- Ca3C18F2 in P-62m: r2SCAN+rVV10 mean surface energy of the equilibrium shape 0.70 J/m², flatness of the equilibrium shape 5, elongation of the equilibrium shape 1, formation energy of a 5 nm particle -0.461 eV per atom